First-principles data

scalar-relativistic r²SCAN gives an isolated neutral Mo–Cs atom pair (projectile: Mo, target: Cs at rest, energy: lab frame, scattering: classical, potential: repulsive part, state: lowest found) (remark: not checked against measurements) a nuclear stopping cross section per target atom at a projectile energy of 172 eV of 476 eV Å², a nuclear stopping cross section per target atom at a projectile energy of 517 eV of 904 eV Å², a nuclear stopping cross section per target atom at a projectile energy of 1722 eV of 1640 eV Å² and a nuclear stopping cross section per target atom at a projectile energy of 5166 eV of 2660 eV Å².

LAK on r²SCAN geometries predicts that an In atom (bonded to 5 O at 2.07 to 2.28 Å) (the higher in coupling of 2 such) in amorphous In-Ga-Zn oxide (In:Ga:Zn = 10:1:1) (defect-free, quenched sample 1) (remark: such values missed their lab check, which had only other elements; a learned potential made the glass) has a quadrupole coupling constant C_Q of ¹¹⁵In of 223 MHz.

r²SCAN on r²SCAN+rVV10 geometries gives Al-doped Pca21 Hf0.5Zr0.5O2 (Al_Hf + V_O pair at a head-to-tail 90° DW, wall plane (011)) (a twin that exchanges b and c, by the operation (a,c,b), cations ordered in planes that alternate along a, charge +1, defect at (0, 0, 0) and (0.25, -0.25, -0.25) of the non-polar parent's cell, 3-fold O site, one defect per 75 Å² of wall) (remark: not checked against measurements; the periodic cell distorts the wall's potential step; uncorrected for its images' field, which can attract the wall) an absolute energy difference between the two domains of 0.000 eV.

RPBE//rev-vdW-DF2 predicts that MoHOCl2 adsorbed on the Mo(110) surface (remark: the same calculation in rev-vdW-DF2 missed its lab check; a pose with a barely broken bond is lower; some starts fell apart, so it may be short-lived) has a reaction energy to form it from solid molybdenum and gaseous HCl, H2O and H2 of -3.02 eV.

r²SCAN predicts that an O atom (bonded to 1 Ga and 3 Zn at 1.92 to 2.08 Å) in low-density non-crystalline InGaZnO4 (mass density 5.53 g/cm³) (quenched sample no. 6, free of defects) (remark: such values missed their lab check; a learned potential made the glass) has a ¹⁷O C_Q of -1.86 MHz and an asymmetry parameter η of the electric field gradient tensor of 0.20.

rev-vdW-DF2 gives HI on O-precovered Ru(0001) (11.8 O/nm²) (surface cell area 1.02 nm²) a shortest I–Ru bond length between adsorbate and surface of 2.75 Å and an I-H bond length of the adsorbed species of 1.65 Å.

LC-ωPBE-D3(BJ)/SMD//B3LYP-D4 gives Ge-Si bond oxidation in an aqueous medium with HO2⁻ as the oxidant (SiGe represented by a Ge(SiH3)(OH)2-SiH3 cluster) (1 M etchant, +6 explicit H2O, multi-step oxidation) (remark: this method missed its lab check) a ΔGRC relative to isolated reactants (T = 25 °C) of 11.1 kJ mol⁻¹, a Gibbs free energy of the first transition state (Si-O bond formation) relative to the separated reactants at 25 °C of 25.5 kJ mol⁻¹, a Gibbs energy of the uncleaved intermediate referenced to infinitely separated reactants at 25 °C of 13.6 kJ mol⁻¹, a Gibbs energy of the second transition state relative to the separated reactants (Ge-O forms, Ge-Si breaks, O-O breaks and H transfer, 25 °C) of 41.4 kJ/mol and a Gibbs free energy of the product complex relative to the separated reactants at 25 °C of -447.9 kJ mol⁻¹.

r²SCAN gives C at the Cu(111)/TiN(111) coincidence interface with N-terminated TiN (1 solute per 0.66 nm², 4:3 surface unit cell match, twist angle 30°, TiN strain -2.4% and -2.4%) (remark: this method missed its lab check; an idealized interface, with no sites tried inside the TiN) a free-surface minus interface segregation energy per solute atom (Rice-Wang, negative = embrittling), with the solute on the Cu fracture surface of -0.22 eV and a ΔW_sep (solute on the Cu fracture surface) of -0.05 J/m^2.

r²SCAN+rVV10 gives Au/H/Si(100)-(2×1) (single Au adatom, one H per dimer atom) an adatom–Si bond length (shortest) at the lowest-barrier diffusion transition state of 2.45 Å, a height above the topmost atom of the clean surface at the saddle point of the lowest-barrier hop of 0.10 Å, a net atomic charge from Bader analysis at the saddle of the easiest hop of -0.58 e and an absolute Hirshfeld spin moment of the adatom at the saddle point of the easiest hop of 0.43 μ_B.

scalar-relativistic r²SCAN gives an isolated neutral Tc–Cd atom pair (lowest-energy state found, separate α and β spatial orbitals) a 2M_S at R = 0.8 Å of 3, a 2M_S at R = 0.9 Å of 3, a 2M_S at R = 1 Å of 3, a 2M_S at R = 1.1 Å of 3, a 2M_S at R = 1.2 Å of 3 and a 2M_S at R = 1.3 Å of 3.

harmonic transition-state theory on RPBE//rev-vdW-DF2 gives the formation of Mo(NH)Cl* and HCl* from Mo(HCl)(NH)Cl* on the Mo/N-terminated (001) facet of β-phase Mo2N (remark: only an estimate, as no saddle converged) a base-10 logarithm of the forward reaction rate constant in s⁻¹ at 200 °C of 13.0, a base-10 logarithm of the forward reaction rate constant in s⁻¹ at 300 °C of 13.1, a base-10 logarithm of the forward reaction rate constant in s⁻¹ at 400 °C of 13.1 and a lg(k_rev/s⁻¹) at 300 °C, site-normalised, unit coverages of 12.9.

HSE06 predicts that substitutional Ti on the Al site (Ti(Al)) in CuAu-ordered AlGaAs2 (chemically ordered alloy) (remark: less sure for a partly filled d or f shell; this method missed its lab check) has a charge-state transition level (+/0) referenced to the VBM of 0.47 eV, a charge-state transition level (+/0) under the CBM of 1.37 eV, a charge-state transition level (0/-) referenced to the VBM of 1.45 eV and a charge-state transition level (0/-) under the CBM of 0.40 eV.

rev-vdW-DF2 predicts that the conversion of H2O* + O* to 2 OH* on the Si-terminated Mo3Si(110) slab has a transition-state O–H bond length for the bond being broken of 1.22 Å, a dTS(H-O), forming bond of 1.22 Å, a transition-state imaginary-mode wavenumber with immobile slab atoms, sign dropped of 746 1/cm and a net adsorbate charge at the transition state from Bader analysis of -1.38 e.

harmonic transition-state theory on optB88-vdW//rev-vdW-DF2 gives scission of SiH3I* into SiH3* and I* on the (100) face of the δ phase of Ni2Si terminated by Ni (axes b < a < c) (remark: the same calculation in rev-vdW-DF2 missed its lab check on barriers; it probably has a faster way to split) a base-10 logarithm of the forward reaction rate constant in s⁻¹ at 200 °C of 9.7, a base-10 logarithm of the forward reaction rate constant in s⁻¹ at 300 °C of 10.3, a base-10 logarithm of the forward reaction rate constant in s⁻¹ at 400 °C of 10.6, a lg(k_rev/s⁻¹) at 300 °C, site-normalised, unit coverages of 3.5 and a log₁₀ of the surface reaction probability per collision from the gas phase at 300 °C of 0.0.

ωB97M-V//r²SCAN+rVV10 with a CCSD(T) cluster correction gives the etch step (*O)3SiF + HF(g) → (*O)2SiF2 + *OH (HF breaking the Si-O back bond) on amorphous SiO2 (4.1 OH/nm²) (bonded neighbors of one Si in the initial state: F (1.59 Å), O (1.60 Å), O (1.63 Å), O (1.63 Å), lateral cell area 1.45 nm²) (remark: r2SCAN+rVV10 missed its lab check on barriers; one patch of a glass that a learned potential made; one site of one small amorphous model; the reference surface relaxed to a lower form; the surface is metastable, as it has a lower form) an Ea from the adsorbed state of 1.32 eV, a transition-state energy vs. reactants at infinite separation of 0.84 eV and a reverse activation energy of 1.90 eV.

r²SCAN+rVV10 predicts that AlN in the zinc blende structure with calcium occupying 18.8% of the cation sites and compensating vacancies at 6.25% of the nitrogen sites (fully relaxed, single Al39Ca9N45 SQS) has an average Bader charge per Al atom of 2.47 e, an average Bader charge per Ca atom of 1.42 e and an average Bader charge per N atom of -2.42 e.

HSE06 ΔSCF on r²SCAN+rVV10 geometries gives a Si atom (in C3H7Cl2Si; bonded to C and 2 Cl, and to O of the surface) of reacted Si(nPr)Cl3 (split into C3H7Cl2Si (on Hf and O) and Cl (on Hf)) on (-111)-oriented monoclinic HfO2 after surface hydroxylation (2.3 × 10¹⁴ terminal and 2.3 × 10¹⁴ bridging OH groups/cm²) (adsorbed at an areal density of 0.76/nm²) (remark: not checked against measurements; other products may be lower) a core-level Si 2p3/2 binding-energy shift (relative to Si bonded to C and 3 Cl in gaseous Si(nPr)Cl3) of -1.55 eV.

r²SCAN+rVV10 predicts that polar orthorhombic (Pca21) Hf0.5Zr0.5O2 with Cr on 6.25% of the cation sites and compensating vacancies on 1.56% of the O sites (stress-free, one quasi-random Hf15Zr15Cr2O63 cell, uniform polarization reversal with the polar and spacer layers swapping roles) (remark: not checked against measurements; the band's highest image may be no saddle; another path to the same state is lower) has a barrier height for polarization switching of 90.9 meV per formula unit.

rev-vdW-DF2 gives a MeCp adlayer on the Ir(211) surface (surface cell area 1.09 nm²) (remark: not checked against measurements) an adlayer formation energy per adsorbate at 0.9/nm², with gaseous CH4 and H2 as reference states of 3.53 eV, an adlayer formation energy per adsorbate at 1.8/nm², with gaseous CH4 and H2 as reference states of 3.67 eV and an adlayer formation energy per adsorbate at 2.7/nm², with gaseous CH4 and H2 as reference states of 3.94 eV.

ωB97M-V//ωB97X-D3(BJ) gives dissociative ionization of gaseous WF3Cl into WF2Cl + F⁺ + 2 e⁻ by electron impact (remark: not checked against measurements; a ground state's spin is unsure) a thermochemical onset at 0 K of 22.61 eV.

r²SCAN + Boltzmann transport gives AlB2-type TaB2 (P6/mmm) (remark: this method missed its lab check) an a-axis phonon-limited resistivity at 295 K of 11.6 μΩ·cm, a ρph along the c axis at 295 K of 11.3 μΩ·cm and an average electrical resistivity over crystal directions at 295 K, phonon scattering only of 11.5 μΩ·cm.

r²SCAN+rVV10 predicts that one Ni atom on free-standing monolayer 1H-MoS2 with Re in place of one Mo (where it lands, in a periodic sheet of 81 atoms) (remark: the spin state depends on the k-mesh) has a HOMO level, with the atom-side vacuum level as zero of -4.42 eV and an absolute LUMO level on the vacuum scale, atom side of -4.24 eV.

LC-ωPBE predicts that a Si dangling bond (backed by two Si and one O) near the interface of Al2O3 on Si(001) (0.6 Å into the Si from interface 1, the upper (001) face of Si against Al2O3, total charge 0, reaction: Si• + H2O → Si-OH + H) (remark: one path at one site in one model; the released atom ends up bonded, not free; an end point may not be fully relaxed; the path dips below its start; not checked against measurements) has an EIS relative to neutral DB + H2O(g) of -0.02 eV.

ωB97M-V//ωB97X-D3(BJ) gives gaseous SnCl3(OtBu) (name: (tert-butoxo)trichlorotin) (remark: not checked against measurements) a vertical ionisation energy (VIE) of 10.34 eV, a vertical electron affinity EA_v of 0.78 eV, an adiabatic electron affinity Eea of 2.13 eV and a first VDE of the corresponding monoanion of 3.46 eV.